First-principles data

GGA-PBEsol gives the alpha-MoGe2(001) surface (film 4.3 angstroms in thickness) a density of states within about 0.2 eV of the Fermi level of 0.812 states/eV per atom. r²SCAN gives the In2AlP2As(010) surface (space group Cm, no. 8) (film 10.3 angstroms in thickness) a mean distance to the nearest neighbour of 2.431 Å, a distance between the film's outermost nuclei of 8.915 Å and a shortest distance between two atoms of 2.311 Å. PBE+D3(BJ) predicts that Ga incorporated on the Sn sublattice in SnPtTe4 (space group P2/m, no. 10) (1 out of 4) has a density of states within about 0.4 eV of the Fermi level of 0.378 states/eV per atom. GGA-PBE predicts that a 2D slab of Ge6Te5S has a formation energy of -0.1 eV/atom. GGA-PBEsol gives Zn substituting for Ga (next to 4 Sb) in In2Ga4P3Sb3 (space group Pmm2) (1 in 8) a lattice constant a of 4.045 Å, a lattice constant b of 12.80 Å, a lattice constant c of 5.897 Å, a mean distance from the doped site to its 4 nearest neighbours of 2.561 Å and a change in volume per atom of -1.133 %. LDA predicts that the (110) surface of RuIr (space group P4/mmm) (9.6 Å film) has a density of states within about 0.2 eV of the Fermi level of 1.329 states/eV per atom. HSE06 gives the (11-20) surface of GaAlPSb (space group P3m1) (8.2 Å film) an ionization potential of 5.4 eV. PET-OMat-S+D3(BJ) (machine-learned potential) predicts that ordered AlTe0.5Se0.5 (space group P-6m2, no. 187) has a shear modulus (Hill average) of 16.73 GPa, a Young's modulus (Hill average) of 41.92 GPa, an elastic constant C11 of 80.55 GPa, an elastic constant C12 of 21.22 GPa, an elastic constant C13 of 8.59 GPa and an elastic constant C33 of 37.82 GPa. GGA-PBEsol predicts that a neutral N vacancy (site 5 of 8) in Ga3V3N8 (space group Pm) (28-atom cell) has a calculated widest gap near the Fermi level of 0.508 eV and a calculated gap between filled and empty levels of 0.000 eV. GGA-PBEsol predicts that the (11-20) surface of Zn5S4Se (space group R3m) (7.7 Å film) has an ionization potential of 6.0 eV. r²SCAN gives a thin film exposing the (001) face of In (around 13 Å in thickness) (remark: doubtful) a density of states within about 0.2 eV of the Fermi level of 0.609 states/eV per atom. GGA-PBE predicts that Ga2PN (space group P3m1) has a density of states within about 0.4 eV of the Fermi level of 0.076 states/eV per atom. GGA-PBE gives ordered Sc0.25In0.25Ga0.5N (space group Pm, no. 6) a static dielectric constant of 13. GGA-PBE predicts that a neutral Ta vacancy defect in TaTiSi2 (space group R-3m, no. 166) (supercell of 28 atoms) has a density of states within about 0.4 eV of the Fermi level of 0.619 states/eV per atom. HSE06 gives the Ni2O3(0001) surface (space group R-3c, no. 167) (film 4.4 angstroms in thickness) a magnetic moment of 0.4 μB/atom. LDA gives a sheet of MoReS4 (space group Cm) (2 layers) a cleavage energy of 0.3 J/m2. GGA-PBE gives the (110) surface of B2 AlRu (space group Pm-3m) (6.4 Å film) a work function of 4.7 eV. HSE06 gives the ordered InAs0.5Sb0.5(11-20) surface (space group P3m1, no. 156) (film 8.9 angstroms in thickness) an ionization potential of 5.3 eV. PBE+D3(BJ) gives a 2D slab of NiSePS2 (space group C2, no. 5) (number of layers: 1) a density of states within about 0.2 eV of the Fermi level of 0.353 states/eV per atom, a spin polarisation near the Fermi level of -4.09 % and a largest spin moment on one atom of 1.166 μB. HSE06@PBE predicts that CsNa2BO3 (space group Pmmn, no. 59) has a calculated band gap of 5.0 eV. rev-vdW-DF2 gives GeBiSbS4 (space group R3m, no. 160) a lattice constant a of 3.913 Å and a lattice constant c of 37.72 Å. HSE06@PBE predicts that Na2BiSbO4 (space group C2, no. 5) has a calculated smallest direct gap of 2.034 eV. GGA-PBEsol gives P incorporated on the C sublattice in Ba2Ag2CS (space group P-6m2, no. 187) (1 out of 4) a substitution energy of -4.1 eV. GGA-PBEsol predicts that Fe2Ni (space group P-3m1, no. 164) has a density of states within about 0.2 eV of the Fermi level of 1.300 states/eV per atom, a mean Fermi velocity of 2.587 10⁵ m/s, a spin polarisation near the Fermi level of -51.06 % and a largest spin moment on one atom of 2.419 μB. GGA-PBEsol predicts that the ZrN(10-10) surface (space group P6_3/mmc, no. 194) (film 11.0 angstroms in thickness) has a surface energy of 2.4 J/m2. WC predicts that the (111) surface of Au (space group Fm-3m) (11.8 Å film) has a density of states within about 0.2 eV of the Fermi level of 0.311 states/eV per atom. GGA-PBEsol gives Sc4YN5 (space group C2/m, no. 12) a volume of 12 Å³/atom. r2SCAN+rVV10 predicts that a neutral Te vacancy defect (next to 3 Mo) in ordered W0.5Mo0.5SeTe (space group P3m1, no. 156) (supercell of 24 atoms) (remark: doubtful) has a net spin moment of the cell of 0.122 μB and a largest spin moment on one atom of 0.050 μB. GGA-PBEsol predicts that a neutral Se-on-Te antisite defect (site 1 of 2) in a sheet of ordered AlTe0.5Se0.125S0.375 (32-atom cell, chemical potentials of the pure elements) has a formation energy of -1.0 eV. MACE-MPA-0+D3(BJ) (machine-learned potential) predicts that the Li2SbNbO6(11-20) surface (space group R-3, no. 148) (film 10.3 angstroms in thickness) has a surface energy of 1.4 J/m2. r²SCAN gives the (100) surface of BaIn4 (space group I4/mmm) (9.9 Å film) (remark: doubtful: it includes the strain energy of another functional's geometry) a surface energy of 0.5 J/m2. TPSS gives GaPO4 (space group C222_1, no. 20) (remark: doubtful: it includes the strain energy of another functional's geometry) a formation energy of -2.1 eV/atom. In experiments on GaPO4 (trigonal, P3121), the formation enthalpy is -1413 kJ/mol.